Simulation summary

Crystal & Symmetry & Case & Theory & Remark & Result \\
\hline
CoZnSn & Ama2 & - & HSE06 hybrid DFT & doubtful: it includes the strain energy of another functional's geometry & formation energy 0.17 eV per atom \\
SrB6 & Pm-3m & (110) surface, 5.9 Å film & r2SCAN meta-GGA & - & mean distance to the nearest neighbour 1.855 Å; distance between the film's outermost nuclei 4.629 Å; shortest distance between two atoms 1.625 Å \\
Y₂ZnO₄ & C2/m & Ga substituting for Zn (GaZn), 1 in 4 & WC & - & net spin moment of the cell 0.999 μB; largest spin moment on one atom 0.296 μB \\
Mg₂ZnWO₆ & R3 & Ga substituting for Mg (GaMg) (site 2 of 2), 1 in 8 & DFT (PBEsol) & doubtful: the cell isn't fully relaxed & substitution energy 3.26 eV \\